First-principles data

compound & symmetry & theory & lowest optical phonon at the zone centre (negative if imaginary) [cm⁻¹] \\
\hline
Mg1 Po2 Rb2 & Ibam & PET-MAD-S 1.6 (machine-learned potential) & 36.11 \\